Simulation summary

Calculations on Ti-doped Pbcn Hf0.5Zr0.5O2 (6.25 cat.% Ti) (lattice-matched to the polar phase's (001) plane under -1% biaxial strain, own minimum-energy orientation, cation disorder from a single Hf15Zr15Ti2O64 SQS) with r2SCAN+rVV10 yield an effective coordination number of O of 2.9 and a mean bond length of O of 2.081 Å.
Calculations on polar orthorhombic (Pca21) Hf0.5Zr0.5O2 with Gd on 6.25% of the cation sites and compensating vacancies on 1.56% of the O sites (clamped to the polar phase's (001) plane at +3% biaxial strain, in its own lowest orientation, one quasi-random Hf15Zr15Gd2O63 cell) with r2SCAN+rVV10 yield an effective coordination number of O of 3.2 and a mean bond length of O of 2.149 Å.